Formula, Case, Functional, Remark, Thermochemical threshold energy at 0 K [eV]
the gas-phase dissociative electron attachment e⁻ + SiMe3F → SiMe3⁻ + F, -, r2SCAN-D4//ωB97X-D3(BJ), not checked against measurements, 6.03
the gas-phase ion-pair formation e⁻ + GeClI → GeI⁺ + Cl⁻ + e⁻, -, B2GP-PLYP-D3(BJ)//ωB97X-D3(BJ), not checked against measurements, 7.55
gas-phase ion-pair formation e⁻ + SeH(NMe2) → Se(NMe2)⁺ + H⁻ + e⁻, -, CCSD(T)//ωB97X-D3(BJ), not checked against measurements, 9.64
gas-phase dissociative electron attachment e⁻ + InMe(NCO) → InMe⁻ + NCO, -, B2GP-PLYP-D3(BJ)//ωB97X-D3(BJ), not checked against measurements, 2.59
gas-phase dissociative ionization e⁻ + Zr(OEt)3 → Zr(OEt)2 + OEt⁺ (rearranged) + 2 e⁻, -, B2GP-PLYP-D3(BJ)//ωB97X-D3(BJ), not checked against measurements; a ground state's spin is unsure, 11.57
the gas-phase dissociative electron attachment e⁻ + ZrMeCl → ZrMe + Cl⁻, -, PBE0-D3(BJ)//ωB97X-D3(BJ), not checked against measurements; a ground state's spin is unsure, 1.78
electron-attachment-induced cleavage of vapor-phase HCS into neutral CH and the atomic sulfur anion, -, r2SCAN-D4//ωB97X-D3(BJ), not checked against measurements, 4.17
the gas-phase ion-pair formation e⁻ + Si(NH2)(NMe2) → Si(NMe2)⁺ + NH2⁻ + e⁻, -, B2GP-PLYP-D3(BJ)//ωB97X-D3(BJ), not checked against measurements, 9.85
the gas-phase dissociative electron attachment e⁻ + Ir(hfac)(C2H4) → Ir(C2H4) + hfac⁻, hfac: hexafluoroacetylacetonato, r2SCAN-D4//ωB97X-D3(BJ), not checked against measurements, 0.11
electron-attachment-induced cleavage of vapor-phase FeI₂ into neutral FeI and the atomic iodine anion, -, PBE0-D3(BJ)//ωB97X-D3(BJ), not checked against measurements; a ground state's spin is unsure, 0.42
the gas-phase dissociative electron attachment e⁻ + InMe2(NMe2) → InMe(NMe2)⁻ + CH3, -, B2GP-PLYP-D3(BJ)//ωB97X-D3(BJ), not checked against measurements, 1.07
gas-phase dissociative ionization e⁻ + BCl(NMe2) → BCl⁺ + NMe2 + 2 e⁻, -, B2GP-PLYP-D3(BJ)//ωB97X-D3(BJ), not checked against measurements, 13.53